We ran HSE06 hybrid DFT on a $\mathrm{Cd_{In}}$ center (site 1 of 3) in Ag$_{3}$In$_{2}$GaSe$_{6}$ (C2) (1 of 4 replaced) (remark: doubtful: it includes the strain energy of another functional's geometry) and found that its ΔE$_{sub}$ is 1.16 eV. We ran DFT (PBEsol) on the (001) surface of TaNb2W8 (C2/m) (20.6 Å film) and found that its surface energy γ is 3.77 J/m². We ran TM on a $\mathrm{V_{Al}}^{0}$ center (10-fold site) in Y$_{3}$Co$_{2}$Al$_{9}$ (Immm) (28-atom supercell, elemental reference states) (remark: doubtful: it includes the strain energy of another functional's geometry) and found that its defect formation enthalpy ΔH$_{f}$ is 2.11 eV. When a $\mathrm{Ar_{i}}^{0}$ center in AgTlSnF$_{6}$ (P312) (27-atom supercell, elemental reference states) is calculated with DFT (PBEsol), the defect formation enthalpy ΔH$_{f}$ is 0.35 eV.